| compound | symmetry | system | theory | remark | result | lab value |
|---|---|---|---|---|---|---|
| TiV3(101) surface | P4/nmm, no. 129 | 8.7 Å film | r²SCAN | - | mean distance to the nearest neighbour 2.530 Å; distance between the film's outermost nuclei 7.731 Å; shortest distance between two atoms 2.399 Å | - |
| RhBr3 (rhodium bromide) | C2/m, no. 12 | freestanding sheet, 1 layer | HSE06+BSE | - | binding energy of the lowest direct exciton 1.653 eV; energy of the lowest bright exciton 1.961 eV | - |
| Co2Pt4Ni3(100) surface | C2/m, no. 12 | 12.2 Å film | PBEsol | - | surface energy 2.41 J/m² | - |
| Cd4SnS5(100) surface | I4/mmm, no. 139 | 7.7 Å film | PBEsol | - | theoretical band gap 0.38 eV | - |
| YZr2Zn | P4mm | (110) surface, 4.6 Å film | r²SCAN | - | surface energy 1.27 J/m² | - |
| Cs2NaScH6(110) surface | Fm-3m, no. 225 | 6.3 Å film | PBEsol | - | electron affinity 1.78 eV | - |
| Mg3Ga | - | (111) slab, about 12 Å thick | r²SCAN | - | work function 3.81 eV | - |
| FePt2Ni | P4/mmm, no. 123 | Cu_Fe, 1 in 8 | BLYP | - | density of states within about 0.4 eV of the Fermi level 0.883 states/eV per atom; spin polarisation near the Fermi level -46.83 %; net spin moment of the cell 33.83 μB; largest spin moment on one atom 3.173 μB | - |
| FePt2Ni5 | Cmmm, no. 65 | Vac_Fe^{×}, 32-atom cell, from the pure elements | r²SCAN | doubtful: it includes the strain energy of another functional's geometry | formation energy 1.78 eV | - |
| Cd5ZnS5Te | Cm, no. 8 | Cl_S (site 3 of 5), 1 in 15 | r²SCAN | - | lattice constant a 15.60 Å; lattice constant b 4.184 Å; lattice constant c 10.01 Å; mean distance from the doped site to its 4 nearest neighbours 2.753 Å; change in volume per atom 1.742 % | - |
| NbRh | Pmma, no. 51 | Cd_Rh (site 2 of 2), 16.7% Cd | PBEsol | - | density of states within about 0.4 eV of the Fermi level 0.792 states/eV per atom | - |
| HfTi2Ni2Si3 | Pm, no. 6 | Ni_Ti^{×} (9-fold site), 32-atom cell, from the pure elements | PBEsol | - | formation energy 0.81 eV | - |
| ZnV2O4 | Fd-3m, no. 227 | - | r²SCAN | not the ground state | density of states within about 0.4 eV of the Fermi level 0.502 states/eV per atom; spin polarisation near the Fermi level 99.47 %; largest spin moment on one atom 1.840 μB | ordered moment = 0.8 μB (for V) |
| FrBrCl3 | P1, no. 1 | I_Cl (site 5 of 6), 1 in 18 | r²SCAN | - | lattice constant a 5.712 Å; lattice constant b 7.449 Å; lattice constant c 9.535 Å; mean distance from the doped site to its 2 nearest neighbours 2.808 Å; change in volume per atom 2.250 % | - |
| Zr3SeTe5 | P3m1, no. 156 | Vac_Te^{×} (site 5 of 5), 36-atom cell | r2SCAN+D3(BJ) | - | density of states within about 0.4 eV of the Fermi level 0.346 states/eV per atom | - |
| LiAgHgSnS3Te | P1, no. 1 | - | LDA | doubtful: the gap is so narrow that the bands may be inverted | mean electron effective mass 0.08 electron masses | - |